DFT-PBEsol gives Hf2NbGa in P4/mmm a density of states within about 0.2 eV of the Fermi level of 0.977 states/eV per atom, a mean Fermi velocity of 3.623 10⁵ m/s, a shear modulus (Hill average) of 47.75 GPa, a Young's modulus (Hill average) of 127.6 GPa, an elastic constant C11 of 172.0 GPa and an elastic constant C12 of 133.3 GPa.
HSE12s gives Hf3ZrSn2 in P-4m2 (-1.5% biaxial strain in the (001) plane) a volume of 22.2 Å³/atom.
DFT-r2SCAN predicts that ordered Ga0.4Al0.6N in R3m (-3.6% biaxial strain parallel to (0001)) (remark: without LO-TO splitting) has a top optical phonon of 895 cm-1.
SevenNet-l3i5 (machine-learned potential) predicts that Ca2Cd3Se4Te in Cm has a volume of 26.1 Å³/atom.
DFT-PBEsol gives TiIr3O8 in R-3 an elastic constant C33 of 490.1 GPa, an elastic constant C44 of 143.8 GPa, a Poisson's ratio (Hill average) of 0.300, a longitudinal speed of sound in a polycrystal of 6.742 km/s, a transverse speed of sound in a polycrystal of 3.603 km/s and an elastic Debye temperature of 564.5 K.
OFR2 predicts that HfNbCSn in P6_3mc (remark: doubtful: it includes the strain energy of another functional's geometry) has an energy of formation of -0.69 eV/atom.
DFT (LDA) gives TiCu2Al in P4mm a density of states within about 0.2 eV of the Fermi level of 0.651 states/eV per atom and a mean Fermi velocity of 3.592 10⁵ m/s.
DFT-PBEsol gives C3Si4Ge7 in R3m a volume of 17.1 Å³/atom.